Simulation summary

[rVV10] MoVS3Se [Cm], sheet, 1 layer: DOS within ~0.2 eV of EF = 0.649 states/eV per atom